## La2Pt3ZnGe4 [P-4m2]
r2SCAN meta-GGA results
imaginary part of the interband dielectric function at 3 eV: 12
imaginary part of the interband dielectric function at 5 eV: 7.6

## GaAl7N8 [Cm]
r2SCAN meta-GGA results
mean net atomic charge of Ga from Bader analysis: 1.64 e
mean net atomic charge of Al from Bader analysis: 2.49 e
mean net atomic charge of N from Bader analysis: -2.38 e

## SrMgZn2In [Imm2]
r2SCAN meta-GGA results
partial DOS of Sr 4d states at E_F per eV and Sr atom: 0.65
partial DOS of Zn 3d states at E_F per eV and Zn atom: 0.007
partial DOS of In 5s states at E_F per eV and In atom: 0.037
partial DOS of In 5p states at E_F per eV and In atom: 0.82

## SrPt2Al9 [I4_1/amd]
r2SCAN meta-GGA results
plasma frequency: 3.47 eV
rms electron group velocity at E_F: 5.20 ×10⁵ m/s
ρλ: 23.6 ×10⁻¹⁶ Ω m²
lowest plasma frequency ω_p: 2.24 eV
largest principal value of ω_p: 5.11 eV
ρλ product along the best axis: 12.2 ×10⁻¹⁶ Ω m²

## La4SiPBr2 [P2/m]
r2SCAN+rVV10 results
imaginary part of the interband dielectric function at 3 eV: 7.6
imaginary part of the interband dielectric function at 5 eV: 5.1

## Mg14HfBi [P-6m2]
r2SCAN meta-GGA results
V/N: 22.8 Å^3/atom

## Rb2MnPu2Se6 [C2/m]
r2SCAN+rVV10 results
Mn local moment: 4.29 μB
Pu local moment: 4.34 μB

## C9H6O2 [P-1]
r2SCAN+rVV10 results
electron mass 8° off the [1−11] direction: 2.7 m_e
effective electron mass at 12° to the a direction: 4.4 m_e
m_e* at 22° from the (010) plane normal: 12 m_e

## C11H13N5O5 [P1]
r2SCAN+rVV10 results
formation energy from the elements: -0.38 eV/atom

## Rb3AgSe2 [R-3c]
r2SCAN+rVV10 results
rubidium 4p occupation number per atom: 6.0
occupied Rb 4p band centre relative to the VBM: -10.59 eV
silver 4d occupation number per atom: 9.8
occupied Ag 4d band centre relative to the VBM: -3.28 eV
selenium 4p occupation number per atom: 5.2
occupied Se 4p band centre relative to the VBM: -0.68 eV

## Ru2AsP3 [Pm]
r2SCAN meta-GGA results
C44: 95.6 GPa
C55: 169 GPa
C66: 181 GPa
C15: -4.1 GPa
C25: -2.0 GPa
C35: -6.9 GPa

## La2MgGa3 [Fmmm]
r2SCAN meta-GGA results
magnetic polarization J: 0.024 T
spin polarisation P(E_F): 11 %

## C13H13Cl3CuN4O2 [P-1]
r2SCAN+rVV10 results
mean atoms-in-molecules (AIM) basin volume for Cu: 11.6 Å³
mean atoms-in-molecules (AIM) basin volume for C: 9.6 Å³
mean atoms-in-molecules (AIM) basin volume for O: 18.9 Å³
mean atoms-in-molecules (AIM) basin volume for N: 13.0 Å³
mean atoms-in-molecules (AIM) basin volume for H: 4.1 Å³
mean atoms-in-molecules (AIM) basin volume for Cl: 30.6 Å³

## Ru2IrO6 [P321]
r2SCAN meta-GGA results
Ir-site μ_spin magnitude (incl. SOC): 0.12 μB
spin contribution to the total magnetic moment with SOC: 0.69 μB per formula unit

## CaCuAgGe2 [I-4m2]
r2SCAN meta-GGA results
distance between nearest germanium atoms: 2.43 angstrom
d_NN(Ag–Ge): 2.55 angstrom
d_NN(Cu–Ge): 2.55 angstrom
d_NN(Ca–Ge): 3.23 angstrom

## CrRh2Ir [P4/mmm]
r2SCAN meta-GGA results
slope of ln(magnetic moment) vs. ln(volume): 1.53
bulk modulus (K): 259 GPa